1. As2BaO8Pt (P-3, No. 147): r2SCAN one-dimensional r.m.s. amplitude of vibration of barium atoms at 298 K 0.105 Å, one-dimensional r.m.s. amplitude of vibration of platinum atoms at 298 K 0.065 Å, one-dimensional r.m.s. amplitude of vibration of arsenic atoms at 298 K 0.074 Å, one-dimensional r.m.s. amplitude of vibration of oxygen atoms at 298 K 0.104 Å
2. Ag2PdSnF8 (P-1), holes: r2SCAN + SOC (remark: The undoped crystal's own electrons and holes change the coefficient by 10 μV/K or more up to 10¹⁸ per cm³ at 900 K, and the second set's often at heavier doping and lower temperature too. Those values hang on the gap, and on giving electrons and holes the same relaxation time. r2SCAN usually makes a gap too narrow. HSE06 gives these bands a gap of 2.94 eV; The holes are so heavy that they may hop rather than move in bands, which the calculation assumes) 600 K Seebeck coefficient when doped to 1e+18 carriers per cubic centimeter 810 μV/K, 600 K Seebeck coefficient when doped to 1e+19 carriers per cubic centimeter 612 μV/K, 600 K Seebeck coefficient when doped to 1e+20 carriers per cubic centimeter 413 μV/K, 600 K Seebeck coefficient when doped to 1e+21 carriers per cubic centimeter 210 μV/K